Simulation summary

| Compound | Symmetry | System | Theory | Remark | Result |
|---|---|---|---|---|---|
| Ti$_{4}$N$_{2}$PSb | #187 | neutral Sb vacancy, 32-atom cell | HISS | - | DOS near E$_{F}$ (about ±0.4 eV) 0.382 states/eV per atom |
| Mg$_{4}$PdAg$_{2}$ | #166 | Cd on the Ag site, 1 in 8 | HSE06 | - | DOS near E$_{F}$ (about ±0.4 eV) 0.282 states/eV per atom |
| Ni$_{6}$InPdSn$_{3}$Sb | #25 | - | r2SCAN | - | DOS near E$_{F}$ (about ±0.4 eV) 0.552 states/eV per atom; Hill shear modulus 37.60 GPa; VRH Young's modulus 103.0 GPa; E$_{mix}$ (ref. Ni$_{6}$In$_{2}$Sn$_{3}$Sb and Ni$_{6}$Pd$_{2}$Sn$_{3}$Sb, both Pmm2) -12.11 meV/atom; Poisson's ratio (Voigt–Reuss–Hill average) 0.369; polycrystalline longitudinal sound velocity 4.540 km s⁻¹ |
| D022 TiAl3 | I4/mmm | Pt substituting for Al (site 2 of 2), 1 in 27 | r2SCAN+SOC | - | DOS near E$_{F}$ (about ±0.4 eV) 0.498 states/eV per atom |
| Zr4GaC2P | P-6m2 | - | PBEsol | - | DOS near E$_{F}$ (about ±0.4 eV) 0.438 states/eV per atom |
| TiNb2 | I4/mmm | Hf substituting for Ti, 1 in 9 | r2SCAN+SOC | - | DOS near E$_{F}$ (about ±0.4 eV) 1.499 states/eV per atom |
| ordered Ta$_{0.4}$Nb$_{0.6}$Ru | #10 | Ti on the Ta site, 1 in 6 | HSE06 | - | DOS near E$_{F}$ (about ±0.4 eV) 0.432 states/eV per atom |
| RuAg$_{2}$Zn$_{5}$ | #12 | Mg on the Zn site (next to 4 Ru and 8 Zn), 1 in 20 | r2SCAN | doubtful: the average over energy may be far from the value at the Fermi level itself, and can even change the other way | DOS near E$_{F}$ (about ±0.4 eV) 0.357 states/eV per atom |
| LaCu3Ge2 | P63/mmc | Si substituting for Ge, 1 in 12 | HSE06 | - | DOS near E$_{F}$ (about ±0.4 eV) 0.331 states/eV per atom |
| Rh7Co | Fm-3m | neutral Co vacancy, 32-atom cell | HISS | not the ground state | DOS near E$_{F}$ (about ±0.4 eV) 0.719 states/eV per atom; spin polarisation in the vicinity of the Fermi level -5.74 %; maximum site-projected spin moment 2.466 μ_B |
| VW$_{5}$N$_{6}$ | #187 | neutral W vacancy (site 3 of 3), 48-atom cell | SCAN+rVV10 | - | DOS near E$_{F}$ (about ±0.4 eV) 0.381 states/eV per atom |
| A15 Nb$_{3}$Te | - | Se on the Te site, 25% Se | LAK | - | DOS near E$_{F}$ (about ±0.4 eV) 0.524 states/eV per atom |
| MoVS$_{3}$Se | #1 | Sb on the Mo site (next to 4 S and 2 Se), 1 in 4 | vdW-DF | - | DOS near E$_{F}$ (about ±0.4 eV) 0.563 states/eV per atom |
| ordered In$_{0.5}$Ga$_{0.5}$P$_{0.5}$Sb$_{0.5}$ | #156 | Sn on the In site, 11.1% Sn | LDA | - | DOS near E$_{F}$ (about ±0.4 eV) 0.215 states/eV per atom |
| MnFeNi$_{5}$Ga | #38 | - | rev-vdW-DF2 | - | DOS near E$_{F}$ (about ±0.4 eV) 1.106 states/eV per atom; spin polarisation in the vicinity of the Fermi level -14.52 %; maximum site-projected spin moment 2.854 μ_B |
| MgPd4In3 | I4/mmm | - | r2SCAN | - | DOS near E$_{F}$ (about ±0.4 eV) 0.327 states/eV per atom |
| LaScTiIr$_{2}$ | #119 | Lu on the Sc site, 1 in 5 | PBEsol | - | DOS near E$_{F}$ (about ±0.4 eV) 0.887 states/eV per atom |
| HfZrNb2N4 | P-6m2 | neutral Hf-on-Zr antisite, 32-atom cell | r2SCAN+D3(BJ)+SOC | - | DOS near E$_{F}$ (about ±0.4 eV) 0.359 states/eV per atom |
| B2 ruthenium monosilicide | - | - | rMS-RPBEl | - | DOS near E$_{F}$ (about ±0.4 eV) 0.145 states/eV per atom |
| Nb$_{2}$Mo$_{3}$N$_{5}$ | #187 | neutral Mo vacancy (site 1 of 2), 40-atom cell | SG4 | - | DOS near E$_{F}$ (about ±0.4 eV) 0.384 states/eV per atom |
| SnSi$_{5}$C$_{3}$Ge$_{3}$ | #25 | neutral C vacancy (site 3 of 3), 48-atom cell | LDA | - | DOS near E$_{F}$ (about ±0.4 eV) 0.165 states/eV per atom |
| Ta$_{2}$NbO$_{6}$ | #136 | neutral Nb vacancy, 36-atom cell | WC | - | DOS near E$_{F}$ (about ±0.4 eV) 0.221 states/eV per atom |
| aluminium (Al) | #213 | substitutional Ge dopant (site 1 of 2), 1 in 40 | r2SCAN-L | doubtful | DOS near E$_{F}$ (about ±0.4 eV) 0.389 states/eV per atom |
| Pu2Zn3Ga | R-3m | - | TM | - | DOS near E$_{F}$ (about ±0.4 eV) 1.423 states/eV per atom; spin polarisation in the vicinity of the Fermi level 67.80 %; maximum site-projected spin moment 5.217 μ_B |